DFT results

SnTiSSe₃ [No. 8] / r2SCAN+rVV10 / formation energy -0.86 eV atom⁻¹